Calculated properties

With HSE06 on r²SCAN geometries, we obtain for amorphous SiOₓ (x = 1.75) containing one interstitial Ir atom (average of the lowest-energy sites of the cells) (remark: not checked against measurements; the glass is a bond-switching model) an ε(+1/0) − Ev of 2.69 eV and an ε(0/−1) − Ev of 2.81 eV.

With DD-r²SCAN, we obtain for the O_{N}–Sc_{Al} complex in 2H-AlN (lowest formation energy configuration for each q) (remark: not checked against measurements) an ε(+1/0) − Ev of 5.32 eV, a pressure coefficient of the (+1/0) transition level relative to the valence band maximum of 12 meV/GPa and a pressure derivative of the (+1/0) level depth below the conduction-band minimum of 31 meV/GPa.